First-principles data

When the reaction O-SiH2Me* + O3 → O-SiH2(OOOMe)* (oxidant's insertion; following O-H* + SiH3Me → O-SiH2Me* + H2; the grafted Si is bonded to one O of the surface) on OH-terminated α-cristobalite SiO₂(101), 4.9 single SiOH/nm² (in-plane supercell area 1.63 nm²) is calculated with transition-state theory on RPBE//r2SCAN+rVV10 (remark: not checked against measurements; a lower path may exist; one determinant describes ozone poorly), the log10 of the rate of crossing the barrier in s⁻¹ (from the gas at 1 Torr, per free site, 100 °C) is -11.6, the log10 of the rate of crossing the barrier in s⁻¹ (from the gas at 1 Torr, per free site, 200 °C) is -8.9, the log10 of the rate of crossing the barrier in s⁻¹ (from the gas at 1 Torr, per free site, 300 °C) is -7.0 and the log10 of the rate of crossing the barrier in s⁻¹ (from the gas at 1 Torr, per free site, 400 °C) is -5.7. We ran transition-state theory on HSE06-D3(BJ)//r2SCAN+rVV10 on the etch step (*Ge)2GeF2 + H2O(g) → (*Ge)GeF2(OH) + *GeH (H2O breaking the Ge-Ge back bond; once the site has reacted with 1 F2) on germanium (100) surface in the 2×1 reconstruction with one fluorine atom at each end of every dimer (A_cell = 1.28 nm²) (remark: r2SCAN+rVV10 missed its lab check on barriers) and found that its log10 of the rate of crossing the barrier in s⁻¹ (from the gas at 1 Torr, per free site, 25 °C) is -12.3, its log10 of the rate of crossing the barrier in s⁻¹ (from the gas at 1 Torr, per free site, 250 °C) is -6.2, its log10 of the rate of crossing the barrier in s⁻¹ (from the gas at 1 Torr, per free site, 600 °C) is -2.8, its log10 of the rate constant of crossing the barrier in s⁻¹ (from the adsorbed state, 25 °C) is -11.8, its log10 of the rate constant of crossing the barrier in s⁻¹ (from the adsorbed state, 250 °C) is -1.4 and its log10 of the rate constant of crossing the barrier in s⁻¹ (from the adsorbed state, 600 °C) is 4.1. We ran transition-state theory on HSE06-D3(BJ)//r2SCAN+rVV10 with a ωB97M-V cluster correction on the etch step (*Si)Ge(OH)3 + H2O(g) → *SiH + Ge(OH)4(g) (H2O breaking the last Ge-Si back bond; once the site has reacted with 2 H2O) on (100) surface of Si₀.₅Ge₀.₅ in the 2×1 reconstruction with one H at each end of every dimer (initial d(Ge-O) = 1.78, 1.79, 1.80 Å and d(Ge-Si) = 2.39 Å at the reacting Ge, 2.39 Å bond broken, cell area 1.22 nm²) (remark: r2SCAN+rVV10 missed its lab check on barriers; a lower path may exist; one random arrangement of the alloy) and found that its log10 of the rate of crossing the barrier in s⁻¹ (from the gas at 1 Torr, per free site, 25 °C) is -26.7, its log10 of the rate of crossing the barrier in s⁻¹ (from the gas at 1 Torr, per free site, 250 °C) is -14.5, its log10 of the rate of crossing the barrier in s⁻¹ (from the gas at 1 Torr, per free site, 600 °C) is -7.9, its log10 of the rate constant of crossing the barrier in s⁻¹ (from the adsorbed state, 25 °C) is -22.9, its log10 of the rate constant of crossing the barrier in s⁻¹ (from the adsorbed state, 250 °C) is -8.1 and its log10 of the rate constant of crossing the barrier in s⁻¹ (from the adsorbed state, 600 °C) is -0.3. We ran transition-state theory on r2SCAN+rVV10 on the etch step (*Si)SiCl3 + Cl(g) → *Si• + SiCl4(g) (Cl• breaking the last Si-Si back bond; once the site has reacted with 2 HCl) on silicon (100)-(2×1) with a single hydrogen on each dimer atom (1.18 nm² slab cell) (remark: this method missed its lab check on barriers; a barrierless path may exist; semilocal DFT tends to lower or remove radicals' barriers; the path was followed in a higher electronic state; without the halogen atom's spin-orbit coupling) and found that its log10 of the rate of crossing the barrier in s⁻¹ (from the gas at 1 Torr, per free site, 250 °C) is 4.8 and its log10 of the rate of crossing the barrier in s⁻¹ (from the gas at 1 Torr, per free site, 600 °C) is 4.7. We ran transition-state theory on HSE06-D3(BJ)//r2SCAN+rVV10 with a CCSD(T) cluster correction on the etch step (*N)2(*NH)Si(OH) + HCl(g) → (*N)2(*NH)SiCl + H2O(g) (HCl replacing OH) on β-Si3N4(0001) with 6.0 NH2 and 6.0 NH per nm² (1.50 nm² cell) (remark: r2SCAN+rVV10 missed its lab check on barriers; a higher saddle may lie on the way) and found that its log10 of the rate of crossing the barrier in s⁻¹ (from the gas at 1 Torr, per free site, 250 °C) is -14.4 and its log10 of the rate of crossing the barrier in s⁻¹ (from the gas at 1 Torr, per free site, 600 °C) is -7.5. When the reaction CCl4(g) → CCl3* + Cl* (dissociative adsorption; CCl3 goes to the As atom and Cl to the In atom) at a threefold atom at the trench's edge and the dimer atom that it bears (bare In and bare As) on clean (001) surface of InAs in the β2(2×4) structure (in-plane supercell area 2.96 nm²) is calculated with transition-state theory on r2SCAN+rVV10 (remark: this method missed its lab check on barriers; its electronic state is in doubt), the log10 of the rate of crossing the barrier in s⁻¹ (from the gas at 1 Torr, per free site, 400 °C) is 2.4, the log10 of the rate of crossing the barrier in s⁻¹ (from the gas at 1 Torr, per free site, 550 °C) is 2.5, the log10 of the rate of crossing the barrier in s⁻¹ (from the gas at 1 Torr, per free site, 700 °C) is 2.6, the log10 of the rate constant of crossing the barrier in s⁻¹ (from the adsorbed state, 400 °C) is 9.4, the log10 of the rate constant of crossing the barrier in s⁻¹ (from the adsorbed state, 550 °C) is 10.0 and the log10 of the rate constant of crossing the barrier in s⁻¹ (from the adsorbed state, 700 °C) is 10.5. When the ligand transfer F* + TaCl5 → Cl* + TaFCl4, which hands Cl to a top Al atom (originally bonded to 3 O and 3 F) on fluorinated α-Al2O3(0001), with 15.3 F per nm² (1.37 nm² cell) is calculated with transition-state theory on RPBE//r2SCAN+rVV10 (remark: r2SCAN+rVV10 missed its lab check on barriers; a lower path may exist; a surface atom is also pulled from its site), the log10 of the rate of crossing the barrier in s⁻¹ (from the gas at 1 Torr, per free site, 150 °C) is -30.4, the log10 of the rate of crossing the barrier in s⁻¹ (from the gas at 1 Torr, per free site, 250 °C) is -24.4 and the log10 of the rate of crossing the barrier in s⁻¹ (from the gas at 1 Torr, per free site, 350 °C) is -20.3.